DFT results

Crystal; System; Method; Remark; Result
TiN(100) (clean surface); "reaction LaCp3 → C15H14La* + H* (by C-H scission, on the surface's metal atoms; LaCp3 = tris(cyclopentadienyl)lanthanum) at a full inhibitor layer of aniline (bound by aniline → C6H6N* + ½ H2; 4.5 per nm²), less one molecule per cell,, supercell area 1.78 nm², p_gas = 10 Pa"; transition-state theory on rev-vdW-DF2//r2SCAN+rVV10; "not checked against measurements; with estimated vibrations"; "Arrhenius activation energy for reaction from the adsorbed state (250 °C) 0.93 eV; lg(k/s⁻¹) for the reaction starting from the adsorbed state, 250 °C 3.7; log10 of the reaction probability at 250 °C -6.9"
amorphous HfO2 with no terminating surface groups; "reaction [C6H6N]* + Ru(tmm)(CO)3 → [C6H6N]Ru(tmm)(CO)2* + CO (Ru(tmm)(CO)3 = tricarbonyl(trimethylenemethane)ruthenium) at a full inhibitor layer of aniline (bound by aniline → C6H6N* + H*; 1.7 per nm²), supercell area 1.19 nm², p_gas = 10 Pa"; transition-state theory on HSE06-D3(BJ)//r2SCAN+rVV10; "not checked against measurements; an unconfirmed saddle; one patch of a glass that a learned potential made; with estimated vibrations"; "log₁₀ of the net reaction rate per surface site (s⁻¹) at 150 °C, side reactions ignored -18.0; log₁₀ of the net reaction rate per surface site (s⁻¹) at 250 °C, side reactions ignored -14.7; log₁₀ of the net reaction rate per surface site (s⁻¹) at 350 °C, side reactions ignored -12.5"
β-Si3N4(0001) with 6.0 OH and 6.0 NH per nm², carrying the product of O-H* + Ru(PhEt)(Et-chd) → O-Ru(PhEt)(Et-chd·H)*; reaction Ru(PhEt)(Et-chd·H)* + H2 → RuH(PhEt)(Et-chd·H)* + H* (with that H on an atom that held the fragment), supercell area 1.50 nm², p_gas = 10 Pa; transition-state theory on HSE06-D3(BJ)//r2SCAN+rVV10; "not checked against measurements; a by-product's leaving isn't counted; a lower path may exist; a product has no bond to the surface, and might desorb; other bonds change too; the product can fall back, so it assumes a further step that takes 1 s; the slab has a lower form; with estimated vibrations"; "log₁₀ of the net reaction rate per surface site (s⁻¹) at 150 °C, side reactions ignored -6.8; log₁₀ of the net reaction rate per surface site (s⁻¹) at 250 °C, side reactions ignored -4.9; log₁₀ of the net reaction rate per surface site (s⁻¹) at 350 °C, side reactions ignored -4.0; log₁₀ of the net reaction rate per surface site (s⁻¹) at 450 °C, side reactions ignored -4.8"
clean Cu(111) surface; "bis(hexafluoroacetylacetonato)copper adsorbed on a full inhibitor layer of aniline (bound by aniline → C6H6N* + ½ H2; 5.4 per nm²), less one molecule per cell,, supercell area of 1.48 nm²"; optB88-vdW//r2SCAN+rVV10; "not checked against measurements; crowded by its periodic images"; energy change on adsorption of the intact molecule (negative if bound) -1.37 eV
clean Ru(0001) surface; "reaction Ru(tmm)(CO)3 → Ru(tmm)(CO)3* (between the inhibitors; Ru(tmm)(CO)3 = tricarbonyl(trimethylenemethane)ruthenium) at a full inhibitor layer of FC6H4NH2 (bound by FC6H4NH2 → C6H5NF* + ½ H2; 2.5 per nm²), less one molecule per cell,, supercell area of 1.57 nm²"; r2SCAN+rVV10; not checked against measurements; ΔE, separated reactants → adsorbed products -1.84 eV
clean W(110) surface; "reaction CH3S* + H2O → MeSH + OH* at a full inhibitor layer of methanethiol (bound by MeSH → CH3S* + ½ H2; 8.1 per nm²), supercell area 1.48 nm², p_gas = 10 Pa"; transition-state theory on rev-vdW-DF2//r2SCAN+rVV10; "r2SCAN+rVV10 missed its lab check on layers' densities and losses; a higher saddle may lie on the way; other bonds change too"; "Arrhenius activation energy for reaction from the adsorbed state (250 °C) 1.36 eV; lg(k/s⁻¹) for the reaction starting from the adsorbed state, 250 °C -2.1; log10 of the back-reaction rate constant in s⁻¹ at 250 °C 12.6; log10 of the reaction probability at 250 °C -16.0"
amorphous SiO2 with 4.1 OH/nm²; "SiH2I2 adsorbed on a full inhibitor layer of (dimethylamino)trimethylsilane (bound by SiMe3(NMe2) + H* → SiC3H9* + C2H7N; 2.8 per nm²), less one molecule per cell,, supercell area of 1.45 nm²"; rev-vdW-DF2//r2SCAN+rVV10; "not checked against measurements; one patch of a glass that a learned potential made; the slab has a lower form"; energy change on adsorption of the intact molecule (negative if bound) -0.48 eV
clean Pt(111) surface; "reaction [C5H4N]* + MoO2Cl2 → Cl* + [C5H4N]MoO2Cl* at a full inhibitor layer of pyridine (bound by pyridine → C5H4N* + ½ H2; 4.2 per nm²), supercell area of 1.67 nm²"; rev-vdW-DF2//r2SCAN+rVV10; "not checked against measurements; an unconfirmed saddle; the adsorbed precursor is ionized, so this holds only at about one per cell"; activation barrier from the adsorbed state 1.94 eV
Ru(EtCp)(NC4H4)-exposed amorphous Al2O3 (7.2 OH·nm⁻²) carrying O-Ru(EtCp)* from reaction with O-H*, with pyrrole released; reaction Ru(EtCp)* + H2 → RuH* + EtCpH, supercell area 1.11 nm², p_gas = 10 Pa; transition-state theory on optB88-vdW//r2SCAN+rVV10; "not checked against measurements; from a constrained structure, not a true saddle; one patch of a glass that a learned potential made; the precursor's own reaction is doubtful; the reference surface relaxed to a lower form; the slab has a lower form; with estimated vibrations"; "log₁₀ of the net reaction rate per surface site (s⁻¹) at 150 °C, side reactions ignored -37.7; log₁₀ of the net reaction rate per surface site (s⁻¹) at 250 °C, side reactions ignored -29.0; log₁₀ of the net reaction rate per surface site (s⁻¹) at 350 °C, side reactions ignored -23.2; log₁₀ of the net reaction rate per surface site (s⁻¹) at 450 °C, side reactions ignored -19.0"
0.50 ML O/Mo(110) in the (2×1) phase (3-fold hollow sites); reaction Ru(tmm)(CO)3 → Ru(tmm)(CO)2* + CO* (Ru(tmm)(CO)3 = tricarbonyl(trimethylenemethane)ruthenium), supercell area of 1.12 nm²; rev-vdW-DF2//r2SCAN+rVV10; "r2SCAN+rVV10 missed its lab check on barriers; a lower, reacted state exists"; activation barrier from the adsorbed state 0.47 eV
Ru(0001) surface covered by disordered RuO2 with 3.8 OH/nm² (Ru native-oxide model); "reaction Ru(EtCp)2 → C14H17Ru* + H* (by C-H scission, and then H2O leaves to the gas; Ru(EtCp)2 = bis(ethylcyclopentadienyl)ruthenium) at a full inhibitor layer of pyridine (bound by pyridine → pyridine*; 1.9 per nm²), less one molecule per cell,, supercell area of 1.57 nm²"; r2SCAN+rVV10; "an unconfirmed saddle; one patch of a glass that a learned potential made"; "d(H–O) of the reacting pair at the TS 1.35 Å; d(C–H) of the reacting pair at the TS 1.30 Å; d(C–Ru) of the reacting pair at the TS 2.40 Å"
amorphous MoO3 with 4.1 OH per nm² (a model of molybdenum's native oxide); reaction O-H* + Ru(EtCp)(NC4H4) → O-Ru(EtCp)* + pyrrole (Ru(EtCp)(NC4H4) = (ethylcyclopentadienyl)(pyrrolyl)ruthenium), 1.46 nm² cell, gas at 10 Pa; transition-state theory on r2SCAN+rVV10; "this method missed its lab check on sticking probabilities; an upper limit; from a constrained structure, not a true saddle; one patch of a glass that a learned potential made; with estimated vibrations"; lg(k/s⁻¹) for the reaction starting from the adsorbed state, 250 °C 7.2
hydroxylated monoclinic ZrO2(-111), with 4.5 bridging OH per nm², carrying the product of O-H* + Ru(PhEt)(Et-chd) → O-Ru(PhEt)(Et-chd·H)*; reaction Ru(PhEt)(Et-chd·H)* + H2 → RuH(PhEt)* + Et-chd·H2, supercell area 1.33 nm², p_gas = 10 Pa; transition-state theory on HSE06-D3(BJ)//r2SCAN+rVV10; "not checked against measurements; a lower path may exist; its electronic state is in doubt; the saddle may be that of another motion; with estimated vibrations"; "Arrhenius activation energy for reaction from the adsorbed state (250 °C) 1.42 eV; lg(k/s⁻¹) for the reaction starting from the adsorbed state, 250 °C 0.3; log10 of the back-reaction rate constant in s⁻¹ at 250 °C -3.2; log10 of the reaction probability at 250 °C -12.3"
4H-SiC(0001) with 1 ML of H (one atop each surface Si); reaction Si-H* + Ru(tmm)(CO)3 → Si-Ru(CO)3(tmm·H)* (Ru(tmm)(CO)3 = tricarbonyl(trimethylenemethane)ruthenium), supercell area of 0.98 nm²; rev-vdW-DF2//r2SCAN+rVV10; "r2SCAN+rVV10 missed its lab check on barriers; on the hexagonally stacked one of this polytype's two terraces"; "activation barrier from the adsorbed state 2.08 eV; TS energy relative to separated reactants 1.76 eV"
clean Co(0001) surface; "reaction [C4H7O]* + Ru(tmm)(CO)3 → [C4H7O]Ru(tmm)(CO)2* + CO (Ru(tmm)(CO)3 = tricarbonyl(trimethylenemethane)ruthenium) at a full inhibitor layer of butanal (bound by butanal → C4H7O* + ½ H2; 6.1 per nm²), less one molecule per cell,, supercell area 1.47 nm², p_gas = 10 Pa"; transition-state theory on rev-vdW-DF2//r2SCAN+rVV10; "not checked against measurements; a structure isn't fully relaxed; from a constrained structure, not a true saddle; the reference layer relaxed to a lower form; with estimated vibrations"; lg(k/s⁻¹) for the reaction starting from the adsorbed state, 250 °C -27.0
Si(100)-(2×1), with one NH2 and one H on each dimer, and every NH2 on the same side of the row; bis(cyclopentadienyl)ruthenium adsorbed, 1.18 nm² cell; transition-state theory on r2SCAN+rVV10; not checked against measurements; "Arrhenius activation energy of molecular desorption at 250 °C 0.57 eV; log10 of the desorption prefactor of the molecularly adsorbed species in s⁻¹ at 250 °C 16.5; base-10 logarithm of the rate constant for desorption of the intact molecule in s⁻¹ at 150 °C 9.7; base-10 logarithm of the rate constant for desorption of the intact molecule in s⁻¹ at 250 °C 11.0; base-10 logarithm of the rate constant for desorption of the intact molecule in s⁻¹ at 350 °C 11.9; base-10 logarithm of the rate constant for desorption of the intact molecule in s⁻¹ at 450 °C 12.5"